DFT results

[AM05] ScLa₂Ga₃ (P4/mmm): ΔHf = -0.57 eV atom⁻¹
[r²SCAN] Zr₂Nb₂SnGe (Cmcm): DOS within ~0.4 eV of EF = 0.544 states/eV per atom, highest Γ-point phonon frequency of the simulation cell = 267.9 cm⁻¹
[r2SCAN+D3(BJ)] Zr₃Se₄Te₂ (P3m1): ρ_calc = 5.713 g cm⁻³, mean nearest-neighbour (NN) spacing = 2.735 Å, a-axis lattice constant = 3.846 Å, lattice parameter c = 19.17 Å, ⟨d⟩ from the Zr site to its 6 NNs = 2.761 Å
[GGA-PBEsol] ScRuGa (Cmcm): DOS within ~0.2 eV of EF = 0.358 states/eV per atom, isotropic shear modulus μ (Hill approximation) = 54.66 GPa, VRH Young's modulus = 138.2 GPa, Drude plasma energy ħω_p averaged over directions = 2.187 eV, orientation-averaged ρλ product = 38.75 10⁻¹⁶ Ω m², isotropic Poisson ratio (VRH) = 0.264
[SevenNet-l3i5 (machine-learned potential)] SrPt₂Ag₃ (P6/mmm): isotropic shear modulus μ (Hill approximation) = 34.34 GPa, VRH Young's modulus = 90.90 GPa, elastic stiffness c11 = 109.8 GPa, elastic stiffness c12 = 59.76 GPa, elastic stiffness c13 = 66.53 GPa, elastic stiffness c33 = 198.1 GPa
[HSE] TaIrPtNi (I-4m2): frequency of the lowest Γ-point optical mode (negative values denote imaginary frequencies) = 105.4 cm⁻¹
[HSE] SrMgPd2Zn (I-4m2): DOS within ~0.2 eV of EF = 0.289 states/eV per atom
[HSE12] ZrCu₂Hg (Fm-3m) (remark: without LO-TO splitting): highest-frequency Γ mode without LO–TO splitting = 204 cm⁻¹
[revTPSS] Mg₅CdS₃Se₃ (Pmm2) (remark: doubtful: it includes the strain energy of another functional's geometry): ΔHf = -1.29 eV atom⁻¹
[MS-B86bl] IrGe (Pnma), constrained to the IrSi lattice: DOS within ~0.2 eV of EF = 0.442 states/eV per atom
[r2SCAN+D3(BJ)] BaHN (I4mm) (remark: without LO-TO splitting): highest-frequency Γ mode without LO–TO splitting = 3280 cm⁻¹
[HSE] TaWMoP₃ (Cm): calculated band gap Eg = 0.00 eV
[PET-MAD-S 1.6 (machine-learned potential)] V₂O (P-3m1) (remark: without LO-TO splitting): highest-frequency Γ mode without LO–TO splitting = 547 cm⁻¹
[MACE-MPA-0 (machine-learned potential)] VCrIr3Fe3 (P-6m2): frequency of the lowest Γ-point optical mode (negative values denote imaginary frequencies) = 79.27 cm⁻¹
[GGA-PBEsol] Cu₂Al (P4/nmm): DOS within ~0.2 eV of EF = 0.373 states/eV per atom, Drude plasma energy ħω_p averaged over directions = 9.248 eV, ħω_p,ab = 9.704 eV, Drude plasma energy ħω_p along the c axis = 8.261 eV, orientation-averaged ρλ product = 6.457 10⁻¹⁶ Ω m², ab-plane ρ × λ = 5.827 10⁻¹⁶ Ω m²
[PET-MAD-S 1.6 (machine-learned potential)] Ca₄Cu₃AuGa₂ (Cm), ε_biax = -1% in the (001) plane (remark: without LO-TO splitting): highest-frequency Γ mode without LO–TO splitting = 217 cm⁻¹